Computed values

crystal  symmetry  method  bulk resistivity times mean free path along the axis where the product is largest [×10⁻¹⁶ Ω m²]
Cu5NbPt6  Cmmm  DFT-r2SCAN  15.1